Computed values

## Mo₂MgCaO₈ in P422, No. 89
DFT (r2SCAN) results
remark: doubtful: the cell and its end members may not have kept one structure
energy of mixing from CaMoO4 and MgMoO4 in the P4/nbm structure: 21.93 meV/atom